First-principles data

formula & space group & case & functional & remark & work function φ [eV] \\
\hline
hexagonal LiC12 & P6/mmm & two-dimensional (2D) nanosheet, 1 layer & r²SCAN & - & 3.33 \\
monoclinic HfZrTiSe6 & Cm & two-dimensional (2D) nanosheet, 1 layer & PBE+D3(BJ) & doubtful & 5.26 \\
(11-20) hexagonal ordered Ta0.5Nb0.5N surface & P-6m2 & 7.4 Å film & PBEsol & - & 4.10 \\
InGa & Pm-3m & (110) surface, 10.0 Å film & r²SCAN & - & 3.92 \\
(100) orthorhombic SrCu2O3 surface & Cmmm & 5.9 Å film & PBEsol & - & 4.07 \\
(11-20) tr3-calcium disilicide surface & - & 3.8 Å film & WC & doubtful & 3.04 \\
(110) tetragonal Ti2ZrCN2 surface & I4mm & 4.4 Å film & PBEsol & - & 2.74 \\
(100) tetragonal hafnium silicon telluride surface & P4/nmm & 7.3 Å film & r²SCAN & - & 4.37 \\
monoclinic Zr2SSe2Te & Pm & two-dimensional (2D) nanosheet, 2 layers & SCAN & - & 5.09 \\
(100) tetragonal ZrMoTe8 surface & P422 & 6.5 Å film & vdW-DF-C09 & - & 4.85 \\
manganese antimonide & - & thin (10-10)-oriented layer, about 10 Å thick & PBEsol & - & 4.58 \\
(100) monoclinic Ru2Cu3Al5 surface & C2/m & 18.2 Å film & PBEsol & - & 4.61 \\